dichromium pentafluoride (C2/m, no. 12) / r2SCAN+U / mass density 3.31 g/cm³ / energy above the lowest-energy combination of other phases 48 meV/atom
lithium magnesium orthosilicate (I-42m, no. 121) / r2SCAN+U / mass density 2.69 g/cm³ / energy above the lowest-energy combination of other phases 27 meV/atom
Bi3SBr7 (P3m1, no. 156) / r2SCAN+D4 / mass density 5.41 g/cm³ / energy above the lowest-energy combination of other phases 14 meV/atom
Ac2CuTl (P4/mmm, no. 123) / GGA-PBEsol / mass density 10.18 g/cm³ / D(EF) 1.14 per eV per atom
SrV2F6 (Fddd, no. 70) / r2SCAN meta-GGA / mass density 3.80 g/cm³ / energy above the lowest-energy combination of other phases 33 meV/atom / cohesion energy 5.23 eV/atom
SbSiTe3 (R-3) / r2SCAN+rVV10 / mass density 5.46 g/cm³ / energy above the lowest-energy combination of other phases -37 meV/atom / cohesion energy 3.16 eV/atom
(SBr3)(SO3Cl) (P3) / r2SCAN+D4 / mass density 2.51 g/cm³ / energy above the lowest-energy combination of other phases 113 meV/atom
Y6CoInSi (Immm) / r2SCAN meta-GGA / mass density 5.16 g/cm³ / energy above the lowest-energy combination of other phases 8 meV/atom / cohesion energy 4.49 eV/atom / D(EF) 0.54 per eV per atom